Calculated properties

Q: What does HSE12 give for a (110) film of TaMn (about 13 Å thick, with Fe for the outermost Mn)?
A: The electron work function is 4.92 eV.

Q: What does DFT-PBEsol give for the (10$\bar{1}$0) surface of rhombohedral ordered Ba$_{0.5}$Ca$_{0.5}$F [R$\bar{3}$m, No. 166] (film 6.3 angstroms in thickness)?
A: The electron work function is 2.37 eV.